r2SCAN+rVV10 predicts that Pt2Te3S (P63mc) has a shear modulus of 26 GPa and a Young's modulus E of 66 GPa.
r2SCAN predicts that VRu2Ir2 (C2/c, monoclinic) has a shear modulus of 177 GPa and a Young's modulus E of 451 GPa.
r2SCAN gives CaPtSn (Pnma, orthorhombic) a shear modulus of 31 GPa and a Young's modulus E of 84 GPa.
r2SCAN+rVV10 predicts that CsAgHfSe2S (Pnma, orthorhombic) has a shear modulus of 22 GPa and a Young's modulus E of 56 GPa.
r2SCAN gives WNi6Sb (P2_1/m, monoclinic) a shear modulus of 76 GPa and a Young's modulus E of 204 GPa.
r2SCAN gives CsTi18Ga6C9O6 (P-31m, trigonal) a shear modulus of 54 GPa and a Young's modulus E of 139 GPa.
r2SCAN predicts that Nd6Mg23 (Fm-3m, cubic) has a shear modulus of 22 GPa and a Young's modulus E of 55 GPa.
r2SCAN+rVV10 predicts that LaAcN2 (Pc) has a shear modulus of 27 GPa and a Young's modulus E of 74 GPa.
r2SCAN predicts that CuPaO3 (C2/m, monoclinic) has a shear modulus of 18 GPa and a Young's modulus E of 49 GPa.
r2SCAN+rVV10 gives RbKTi4W10Bi2 (P4mm) a shear modulus of 33 GPa and a Young's modulus E of 80 GPa.
r2SCAN predicts that Sc3AuZn2N (Fd-3m, cubic) has a shear modulus of 64 GPa and a Young's modulus E of 162 GPa.
r2SCAN gives CsBa3La4Au12Zn4 (P6/mmm) a shear modulus of 16 GPa and a Young's modulus E of 45 GPa.
r2SCAN predicts that Rb3Ba5TiNb2VO15(O2) (P1, triclinic) has a shear modulus of 26 GPa and a Young's modulus E of 67 GPa.
r2SCAN gives infinite-layer LaNiO2 a shear modulus of 73 GPa and a Young's modulus E of 190 GPa.
r2SCAN+U predicts that Cs3Mo2O8 (C2/c, monoclinic) has a shear modulus of 8 GPa and a Young's modulus E of 20 GPa.
PBEsol gives Ca2AgN (Cmcm) a shear modulus of 33 GPa and a Young's modulus E of 83 GPa.